Computed values

## S₂Se₂TiW (P6̄m2, #187)
optB88-vdW results
ΔE_f: -1.0 eV atom⁻¹